Formula; Space group; System; Functional; Remark; Result
hexagonal Co₃Mn; #194; -; MACE-MPA-0 (machine-learned potential); -; relative energy vs. the Pmmm polymorph -27.21 meV/atom
monoclinic Al₂YLaO₆; #6; -; SCAN; doubtful; directionally averaged hole effective mass (harmonic mean) 1.823 m₀
LuCdAlC2; P-4m2; -; HSE06@PBE; -; calculated min. direct gap 1.888 eV
rhombohedral CrHf₄CN₄; #160; -; SevenNet-l3i5 (machine-learned potential); -; "elastic modulus C44 68.24 GPa; VRH Poisson's ratio 0.361; polycrystalline longitudinal sound velocity 5.186 km/s; transverse wave speed c_T in a polycrystalline solid 2.417 km/s; Debye temperature derived from elastic moduli 360.4 K"
rhombohedral Al₂PAs; #160; under 1.5 GPa; WC; -; calculated min. direct gap 2.097 eV
tetragonal VPbGe₂; #123; -; DFT (PBEsol); -; "electronic DOS in a window of about ±0.2 eV centered on the Fermi energy 0.531 states/eV per atom; mean Fermi speed 4.294 10⁵ m/s; electron spin polarization in an energy window around E_F -0.92 %; maximum local spin moment 1.444 μB"
orthorhombic Ir₂RuWO₈; #47; -1.5% (001) biaxial strain; DFT (PBE); -; "distance from Ru to its farthest first-shell neighbor 2.007 Å; strain along the (001) plane normal 0.835 %"
monoclinic Sn₃Ge₃N₈; #6; -; SevenNet-l3i5+D3(BJ) (machine-learned potential); -; lowest optical-branch frequency at the BZ center (negative for an imaginary mode) 61.63 1/cm